Calculated properties

We ran r2SCAN on tetragonal KLiCrO4 in I-4, #82 (remark: doubtful) and found that its orientationally averaged effective hole mass (harmonic average) is 5.667 mₑ.
When Cu3AgCd2Si2Te8 in C2 is calculated with HLE16, the orientationally averaged effective hole mass (harmonic average) is 0.353 mₑ.
We ran r²SCAN+D3(BJ) on a nanosheet of monoclinic ZrTeS4 in C2/m, #12 (5 monolayers) and found that its orientationally averaged effective hole mass (harmonic average) is 0.219 mₑ.
When a nanosheet of orthorhombic ordered W0.5Mo0.5Te2 in Cmm2, #35 (3 monolayers) is calculated with r2SCAN (remark: doubtful), the orientationally averaged effective hole mass (harmonic average) is 0.491 mₑ.
When Sr2ZrPbO6 in R3 is calculated with PBEsol (remark: doubtful), the orientationally averaged effective hole mass (harmonic average) is 1.822 mₑ.
We ran PBEsol on monoclinic MgAg2SiTeS3 in Cm, #8 and found that its orientationally averaged effective hole mass (harmonic average) is 0.737 mₑ, its G_VRH is 16.11 GPa, its Hill Young's modulus E_H is 44.11 GPa, its highest Γ-point phonon frequency of the simulation cell is 488.8 cm⁻¹, its enthalpy of mixing ΔH_mix from the I-42m end members MgAg2SiTe4 and MgAg2SiS4 is 19.86 meV/atom and its Poisson's ratio (Voigt–Reuss–Hill average) is 0.369.
When In2GaTeSe2 in Cm is calculated with r²SCAN+D3(BJ), the orientationally averaged effective hole mass (harmonic average) is 0.222 mₑ.
When SrCaGe in P4/nmm is calculated with PBEsol, the orientationally averaged effective hole mass (harmonic average) is 0.282 mₑ, the G_VRH is 19.62 GPa, the Hill Young's modulus E_H is 49.17 GPa, the C11 is 65.95 GPa and the C12 is 3.80 GPa.
When tetragonal Tl2SeBr6 in I4/m, #87 is calculated with r2SCAN (remark: doubtful), the orientationally averaged effective hole mass (harmonic average) is 1.532 mₑ.
We ran r2SCAN on tetragonal Ca3PBr2Cl in P4/mmm, #123 and found that its orientationally averaged effective hole mass (harmonic average) is 0.462 mₑ, its G_VRH is 27.75 GPa, its Hill Young's modulus E_H is 68.00 GPa, its enthalpy of mixing ΔH_mix from the Pm-3m end members Ca3PBr3 and Ca3PCl3 is 4.601 meV/atom, its Poisson's ratio (Voigt–Reuss–Hill average) is 0.225 and its polycrystalline longitudinal sound velocity is 5.169 km s⁻¹.
When triclinic CuAg3Nb4O12 in P1, #1 is calculated with PBEsol (remark: doubtful), the orientationally averaged effective hole mass (harmonic average) is 3.829 mₑ.
When orthorhombic Cs4F3Br in Pmmm, #47 is calculated with LDA (remark: doubtful), the orientationally averaged effective hole mass (harmonic average) is 0.789 mₑ.
When a nanosheet of monoclinic MgV2Cl6 in C2/m, #12 (1L) is calculated with rVV10 (remark: not the ground state; doubtful), the orientationally averaged effective hole mass (harmonic average) is 4.084 mₑ.
We ran EV93 on monoclinic Li3PSSe3 in Cm, #8 and found that its orientationally averaged effective hole mass (harmonic average) is 1.258 mₑ.
When tetragonal Ac4Cu4O4SeS3 in I4mm, #107 is calculated with PBEsol, the orientationally averaged effective hole mass (harmonic average) is 0.630 mₑ and the enthalpy of mixing ΔH_mix from the P4/nmm end members AcCuOS and AcCuOSe is -0.120 meV/atom.
We ran r2SCAN on trigonal In3AlGa2As3Sb3 in P31m, #157 (remark: doubtful: the gap is so narrow that the bands may be inverted) and found that its orientationally averaged effective hole mass (harmonic average) is 0.082 mₑ.